Computed values

## LaCmBr₃Cl₃ (P-6)
HSE results
magnetic moment: 0.88 Bohr magnetons per atom

## NaLi₂MoO₄ (I-42m), same cell size and shape as NaLi₂CrO₄
GGA-PBEsol results
magnetic moment: 0.12 Bohr magnetons per atom

## CeLu₂In₃ (P4/mmm)
DFT-LDA results
magnetic moment: 0.10 Bohr magnetons per atom

## Ru3RhCo6 (P3m1), +4.5% uniaxial strain along [1-100]
GGA-PBEsol results
magnetic moment: 0.78 Bohr magnetons per atom